First-principles data

Sr2MnPt4Sb3 (P-4m2) by DFT (r2SCAN) -> maximum spin moment within an atomic sphere 4.15 Bohr magnetons